DFT results

[DFT (PBEsol)] Tl3AsSe3 [No. 160]: enthalpy of formation = -0.26 eV atom⁻¹
[DFT (PBEsol)] diamond (C): Voigt–Reuss–Hill shear modulus = 529.7 GPa, polycrystalline Young's modulus (Hill) = 1144 GPa, stiffness matrix element C11 = 1075 GPa, stiffness matrix element C12 = 142.8 GPa, stiffness matrix element C44 = 576.7 GPa [expt.: shear modulus = 532.23 GPa (cubic, 298 K, quasi-isotropic), Young's modulus = 1180 GPa (diamond, polycrystal, CVD diamond), C11 = 1079 GPa (diamond, single crystal, 298 K, adiabatic), C12 = 125 GPa (diamond, 300 K), C44 = 575.8 GPa (diamond, single crystal, 298 K)]
[DFT (PBE)] NdFe3B4 [No. 6]: density = 7.023 g/cc, average nearest-neighbor distance = 1.990 Å, cell length a = 4.192 Å, b-axis length = 3.047 Å, c = 6.573 Å, β (conventional cell) = 90.58 °
[DFT (PBEsol)] Pd2Pt3 [R-3m], on the lattice of Pd2Ni3: DOS within ~0.2 eV of E_F = 1.397 states/eV per atom
[DFT-LDA] Janus SnSSe [No. 156]: computed minimum direct energy gap = 1.018 eV
[DFT (PBEsol)] PdTa2S5Se, sheet (remark: doubtful): vacuum work function = 5.48 eV
[DFT-LDA] CoNi [Fd-3m]: magnetic moment per atom = 1.11 μB/atom [expt.: Co0.5Ni0.5 (alloy, fcc, Fm-3m): saturation moment per atom = 1.173 μB (298 K)]
[WC] ScPb2NbO6 [No. 25] (remark: doubtful: it includes the strain energy of another functional's geometry): enthalpy of formation = -2.41 eV atom⁻¹
[DFT (r2SCAN)] Cu2AlInTe4 [I-4]: reciprocal of the direction-averaged inverse hole effective mass = 0.227 m₀
[DFT (PBEsol)] CrFeCN [P3m1]: DOS within ~0.2 eV of E_F = 0.700 states/eV per atom, Fermi-surface average of v_F = 2.373 10⁵ m/s, spin polarization near E_F = -20.40 %, largest single-site spin moment (m_max) = 1.319 μ_B
[PET-OMAD-S+D3(BJ) (machine-learned potential)] LiAgGa2O4 [No. 156]: average volume per atom = 11.7 Å3/atom
[SevenNet-l3i5 (machine-learned potential)] HfZrN [No. 65]: enthalpy of formation = -1.27 eV atom⁻¹